First-principles data

At the HSE06 level, substrate-free 1L 2H-WSe2 with one Ge adatom (remark: not checked against measurements) shows a formation energy when neutral (from diamond-structure Ge) of 2.98 eV.